Calculated properties

β-Si₃N₄(0001) surface terminated with 6.0 F and 6.0 NH per nm², ligand transfer F* + SiHCl(CH3)2 → Cl* + SiHF(CH3)2, which hands Cl to a top Si atom (originally bonded to 3 N and 1 F), 1.50 nm² cell by r2SCAN+rVV10 → bond distance of the new Cl–Si bond in the final state 2.07 Å
Ru(0001) surface with a (2×2) overlayer of O in hcp hollows at 0.25 ML coverage, band of the antisymmetric deformation of CH3 bonded to Al (2 modes per cell) at the reacting site after the step AlMe3 → AlMe2* + Me*, 1.0 nm² cell by PBEsol (remark: not checked against measurements; the product may have lower forms) → integrated IR absorption intensity per cell, polarised along the surface normal 0.2 km/mol